Calculated properties

Crystal & Symmetry & Theory & Frequency of the lowest Γ-point optical mode (negative values denote imaginary frequencies) [cm-1] \\
\hline
AgCu & P3m1 & PET-OMat-S (machine-learned potential) & 50.80 \\
Pd2TeSe3 & P21 & SevenNet-l3i5 (machine-learned potential) & 11.02 \\
Ta$_5$NbN$_6$ & P-62m, No. 189 & PET-MAD-S 1.6 (machine-learned potential) & 152.8 \\
Ta2AsP & Imm2 & PBEsol & 131.0 \\